At the r2SCAN+U+rVV10 level, NiAg$_{3}$Br$_{8}$ (space group C2/m) shows a number of electrons in occupied 4d states per Ag atom of 9.6, an Ag 4d-band center vs. E$_{F}$ (occupied states) of -3.61 eV, a number of electrons in occupied 3d states per Ni atom of 8.3, a Ni 3d-band center vs. E$_{F}$ (occupied states) of -4.04 eV, a number of electrons in occupied 4p states per Br atom of 5.4 and a Br 4p-band center vs. E$_{F}$ (occupied states) of -2.55 eV.